compound & system & theory & anion switching displacement relative to the cations (mean) [Å] & mean effective charge of an anion over its switching displacement [e] \\
\hline
V-doped polar orthorhombic (Pca2_1) ZrO$_2$ with V on 12.5% of the cation sites and compensating vacancies on 3.12% of the cation sites & unstressed, one Zr$_{27}$V$_4$O$_{64}$ SQS, uniform polarization inversion, SA-type oxygen displacement across the cation planes, Pbcm structure on the path & r²SCAN+rVV10 & 0.832 & -2.03 \\
Pca2_1 ZrO$_2$:Sn with 3.12% Sn on the cation sublattice and 1.56% uncompensated O vacancies on the O sublattice & no applied stress, one quasirandom Zr$_{31}$SnO$_{63}$ supercell, single-domain homogeneous reversal by way of the T phase (P4_2/nmc) & r²SCAN+rVV10 & 0.521 & -2.01 \\